Calculated properties

Formula  Space group  Case  Method  Remark  Result
protolysis of Rh(MeCp)(C6H8) with N2H4 in the gas phase, yielding Rh(NH2NH)(C6H8) + MeCpH  -  MeCpH: 1-methylcyclopentadiene, chd: 1,3-cyclohexadiene  ωB97X-D3(BJ)  -  distance between the Rh and C atoms of the reacting bond in the first reactant 2.20 angstrom; Rh–C Mayer bond order in the first reactant (reacting bond) 1.85; first reactant's Hirshfeld charge on rhodium 0.33 e; second reactant's reacting H–N bond length 1.02 angstrom; Mayer bond order of the reacting H-N bond in the second reactant 0.99
bare Ir(111)  -  ordered monolayer of the thiol C11H25NS (R-SH → RS* + ½ H2, R = 11-aminoundecyl)  optB88-vdW on rev-vdW-DF2 geometries  not checked against measurements; a thicker slab probably binds a little more strongly; a small difference, which magnifies errors  energy change per molecule added on taking the packing density from 3.93 to 4.49 per nm² (negative if energy is released) -2.8 eV; energy change per molecule added on taking the packing density from 4.49 to 5.24 per nm² (negative if energy is released) -1.6 eV
amorphous In-Ga oxide (In:Ga = 1:1)  -  In atom (neighbours O at 2.06, 2.10, 2.15, 2.17 and 2.29 Å; nearest metal Ga at 2.96 Å; 3.76 Å from the defect) at an O vacancy (charge +2; the missing O was bonded to 3 Ga; nearest metals Ga at 2.0 Å, Ga at 2.2 Å, Ga at 2.3 Å, Ga at 3.2 Å and In at 3.5 Å)  r2SCAN ΔSCF  not checked against measurements; a learned potential made the glass; without the cell's charged background, about 0.2 eV higher per unit of positive charge  In 3d XPS binding energy shift vs. the mean over In atoms in the defect-free film 0.18 eV
amorphous In-Ga-Zn-O (In:Ga:Zn = 1:1:4)  -  O atom (bonded to 1 In, 1 Ga and 2 Zn; to 1 In, 1 Ga and 1 Zn without the defect; 3.20 Å from the defect) at an O vacancy holding one H (charge -1; as H on metal; the missing O was bonded to 1 In, 1 Ga and 2 Zn; nearest metals Ga at 1.9 Å, Zn at 2.1 Å, In at 2.4 Å, Zn at 2.6 Å and In at 3.3 Å)  r²SCAN  not checked against measurements; a learned potential made the glass; it may ionize in a larger cell; metals trap two of the electrons, and in HSE06 such forms are almost never as stable as charge +1; without the cell's charged background, about 0.2 eV higher per unit of positive charge; with the core hole its sign may differ  O 1s binding energy shift in the initial-state approximation, relative to the O mean in the pristine film -0.26 eV; initial-state contribution to the O 1s binding energy shift, referenced to the same atom with no defect present -0.13 eV
hexagonal TiB2  P6/mmm, no. 191  Ga-on-Ti substitution  optB86b-vdW on r2SCAN geometries  not checked against measurements; may not be converged with the cell's size  Ga impurity formation energy, referenced to bulk Ga and bulk Ti 5.51 eV
amorphous In-Ga-Zn-O (In:Ga:Zn = 3:2:1)  -  O atom (bonded to 1 In and 2 Ga; 1.73 Å from the defect) at an O vacancy holding one H (charge +1; as H on metal; the missing O was bonded to 1 In and 2 Ga; nearest metals Ga at 1.7 Å, Ga at 2.1 Å, In at 2.5 Å, Ga at 3.0 Å and Zn at 3.6 Å)  r²SCAN  not checked against measurements; a learned potential made the glass; without the cell's charged background, about 0.2 eV higher per unit of positive charge; with the core hole its sign may differ  O 1s binding energy shift in the initial-state approximation, relative to the O mean in the pristine film 0.32 eV; initial-state contribution to the O 1s binding energy shift, referenced to the same atom with no defect present 0.15 eV
amorphous In-Ga-Zn-O (In:Ga:Zn = 1:1:2)  -  O atom (bonded to 1 In, 1 Ga and 2 Zn; 2.50 Å from the defect) at interstitial H (charge -1; as H on metal; nearest metals Ga at 1.7 Å, Zn at 2.2 Å, In at 2.2 Å, Zn at 2.8 Å and In at 3.1 Å)  HSE06 on r2SCAN geometries  such values missed their lab check; a learned potential made the glass; usually not the lowest form at this charge  ¹⁷O quadrupolar coupling constant C_Q 2.28 MHz
wurtzite GaN  -  complex formed by a Fe-on-Ga substitution and a Be-on-Ga substitution, charge 0, spin 3, about C1 symmetry, nucleus: Ga with 4 N at 1.95 Å, 3.17 Å from the atom with the most spin  HSE06  a state with opposed spins is lower; not HSE06's ground state  nuclear quadrupole coupling constant (NQCC) of gallium-69 3.17 MHz; η 0.02; spin density integrated over the atom's Voronoi cell 0.009 electrons; s-projected spin magnetization within the atom's PAW sphere 0.002 electrons; atomic p spin population ρp (PAW sphere) 0.004 electrons; integrated d spin density inside the atomic PAW sphere 0.003 electrons
nitrogen on the oxygen site with added hydrogen near the interface of a-SiO2 on a-InGaZnO4  -  1.1 Å from interface 2 on the amorphous InGaZnO4 side  HISS  one site in one model; a metastable level in HSE06; the passivant doesn't stay bonded at the defect; includes a wider rearrangement of the stack; an unsure charge correction; the same calculation in HSE06 missed its lab check  Et − Ev (+2/+1), a-InGaZnO4 1.22 eV
fluorinated anatase TiO2(101), with 10.3 F per nm²  -  reaction Ti(NMe2)3* + F* + HNMe2(g) → Ti(NMe2)4* + HF(g) at a top Ti atom (originally bonded to 4 O and 2 F), surface unit cell of 1.16 nm²  rev-vdW-DF2//r2SCAN+rVV10  not checked against measurements; a state may be metastable  energy change on ligand uptake 1.95 eV
orthorhombic HfO2  Pca2_1, no. 29  N-on-O substitution, 3-coordinate O site, mean O–Hf bond length 2.10 Å, spin-only moments 1 μB (charge 0) and 0 μB (charge -1), charge -1 in a higher-lying local minimum  HISS  this method missed its lab check  acceptor level (0/1−) above Ev 3.04 eV; acceptor level (0/1−) below Ec 3.93 eV
orthorhombic TiSi2  Cmcm, no. 63  Sn diffusion by exchange with a vacancy, on the Si site, paired with a V_Si, axes a < c < b  RPBE on r2SCAN geometries  the same calculation in r2SCAN missed its lab check  activation energy for diffusion with a frozen-in vacancy concentration 0.48 eV